Calculated properties

Formula	Space group	Method	Volume [Å³/atom]
SnIn$_{2}$N$_{2}$	P6$_{3}$/mmc, no. 194	r²SCAN	17.5
Be$_{5}$Ca	P6/mmm, no. 191	PBEsol	11.6